{"compound": "Bi1 In1 Mg2 O6", "space_group": "R3", "system": "p-type transport", "method": "HSE06 with spin–orbit coupling", "absolute Seebeck coefficient S(T = 900 K) at doping level N = 1e+18 cm⁻³ [μV K⁻¹]": 882, "absolute Seebeck coefficient S(T = 900 K) at doping level N = 1e+19 cm⁻³ [μV K⁻¹]": 684, "absolute Seebeck coefficient S(T = 900 K) at doping level N = 1e+20 cm⁻³ [μV K⁻¹]": 486, "absolute Seebeck coefficient S(T = 900 K) at doping level N = 1e+21 cm⁻³ [μV K⁻¹]": 288}
{"compound": "Sn2O3", "space_group": "R-3", "system": "electrons", "method": "HSE06 with spin–orbit coupling", "absolute Seebeck coefficient S(T = 900 K) at doping level N = 1e+18 cm⁻³ [μV K⁻¹]": -791, "absolute Seebeck coefficient S(T = 900 K) at doping level N = 1e+19 cm⁻³ [μV K⁻¹]": -592, "absolute Seebeck coefficient S(T = 900 K) at doping level N = 1e+20 cm⁻³ [μV K⁻¹]": -394, "absolute Seebeck coefficient S(T = 900 K) at doping level N = 1e+21 cm⁻³ [μV K⁻¹]": -195}
{"compound": "Pb(OH)I", "space_group": "Pnma", "system": "holes", "method": "HSE06 with spin–orbit coupling", "absolute Seebeck coefficient S(T = 900 K) at doping level N = 1e+18 cm⁻³ [μV K⁻¹]": 786, "absolute Seebeck coefficient S(T = 900 K) at doping level N = 1e+19 cm⁻³ [μV K⁻¹]": 588, "absolute Seebeck coefficient S(T = 900 K) at doping level N = 1e+20 cm⁻³ [μV K⁻¹]": 391, "absolute Seebeck coefficient S(T = 900 K) at doping level N = 1e+21 cm⁻³ [μV K⁻¹]": 204}
{"compound": "Be1 Se2 Zn1", "space_group": "Pna21", "system": "free carriers (electrons)", "method": "r2SCAN with spin–orbit coupling", "absolute Seebeck coefficient S(T = 900 K) at doping level N = 1e+18 cm⁻³ [μV K⁻¹]": -657, "absolute Seebeck coefficient S(T = 900 K) at doping level N = 1e+19 cm⁻³ [μV K⁻¹]": -463, "absolute Seebeck coefficient S(T = 900 K) at doping level N = 1e+20 cm⁻³ [μV K⁻¹]": -288, "absolute Seebeck coefficient S(T = 900 K) at doping level N = 1e+21 cm⁻³ [μV K⁻¹]": -139}